Compound, Space group, System, Theory, Remark, Effective mass of electrons [m_0]
F6GaSc, No. 148, -, GGA-PBEsol, doubtful: two programs disagree under PBEsol, 1.28
Al3Ga3Sb7Sc, No. 160, -, r²SCAN, -, 0.10
KLiNb2Se6, R3, -, LDA, -, 0.88
InGa3Al3Sb7, R3m, -, r²SCAN, -, 0.05
C28H10F8Te4, No. 14, -, HSE06+D3, -, 2.49
Mn2V2O7, C2/c, -, HSE12s, doubtful, 2.61
AsP3Si2Zn2, No. 5, -, r²SCAN, doubtful, 0.35
BGaN2, No. 51, -, LDA, -, 0.55
Ga3In2P4Sb, No. 8, -, r²SCAN, -, 0.09
F2GeO6P2, No. 147, -, optPBE-vdW, -, 0.79
SrCa2PbTe4, P2/m, -, GGA-PBEsol, doubtful, 0.38
Br2CaCl4KSb, No. 5, -, r²SCAN, -, 1.11
GeF4, C2/c, -, mTASK, -, 1.01
AgBC4N4, No. 215, -, vdW-DF-cx, -, 2.77
P2S2Se, No. 166, -, SCAN, -, 0.16
AsKZn, No. 194, cell parameters taken from RbZnAs, TASK, -, 0.11